We ran B1WC on ZnAlBS4 in I-4 and found that its calculated smallest valence-to-conduction band gap at the same k-point is 4.064 eV.
We ran HISS+SOC on the cadmium mercury zinc sulfide CdHg2ZnS4 in Cm (-1.5% uniaxial strain along [100]) and found that its calculated smallest valence-to-conduction band gap at the same k-point is 1.831 eV, its strain-induced change in total energy is 1.385 meV atom⁻¹ and its uniaxial stress σ (positive in tension) is -1.242 GPa.
We ran evGW0@r2SCAN on Be2Hg2STe3 in Pmm2 and found that its calculated smallest valence-to-conduction band gap at the same k-point is 1.144 eV.
When AlPSiSe in P3m1 (on the lattice of AlAsSiSe) is calculated with LDA, the calculated smallest valence-to-conduction band gap at the same k-point is 1.004 eV.